Simulation summary

CoPdGa2 (Fm-3m) by r2SCAN -> magnetization M 0.00 Bohr magnetons per atom
Al6 Au5 Na1 Sm1 (I4mm) by r2SCAN (remark: 4f moments left out) -> magnetization M 0.00 Bohr magnetons per atom
Cu1 Ga1 N4 P1 Sc1 (I-4) by r2SCAN -> magnetization M 0.00 Bohr magnetons per atom
Cu3 Nb1 Te4 (P-42m) by r²SCAN+rVV10 -> magnetization M 0.00 Bohr magnetons per atom
N2 O5 Zr1 (P-1) by HSE06+D3 -> magnetization M 0.00 Bohr magnetons per atom
Mn6Fe (C2/m) by r2SCAN -> magnetization M 0.00 Bohr magnetons per atom
Rb7NaGe6Si2 (Pa-3) by r2SCAN -> magnetization M 0.00 Bohr magnetons per atom
H1 Mn2 Ni2 (Cmce) by r2SCAN -> magnetization M 0.00 Bohr magnetons per atom
N2 O3 Ti4 (P4/mmm) by r2SCAN -> magnetization M 0.00 Bohr magnetons per atom
In1 Mg1 Pd1 Sb3 (Imm2) by r²SCAN+rVV10 -> magnetization M 0.00 Bohr magnetons per atom
S5 Sb1 Se1 (P1) by r²SCAN+rVV10 -> magnetization M 0.00 Bohr magnetons per atom
NiSc2Se5 (Cm) by r²SCAN+rVV10 (remark: the magnetic order is undecided) -> magnetization M 0.04 Bohr magnetons per atom
Na2OsF7 (P-3) by r2SCAN (remark: the magnetic order is undecided) -> magnetization M 0.00 Bohr magnetons per atom
Co1 Fe2 O10 V2 Zn1 (Pmn21) by r²SCAN+U -> magnetization M 0.00 Bohr magnetons per atom
quaternary Heusler VCoRuSi by r2SCAN -> magnetization M 0.50 Bohr magnetons per atom
Cu1 F4 V1 (P1) by r²SCAN+U -> magnetization M 0.26 Bohr magnetons per atom